Simulation summary

formula, symmetry, theory, remark, energy of mixing from HfIrCoIn and HfIrCoZn in the F-43m structure [meV/atom]
Hf4Ir4Co4Zn3In, "P-43m, No. 215", DFT-r2SCAN, doubtful: it includes the strain energy of another functional's geometry, 1.120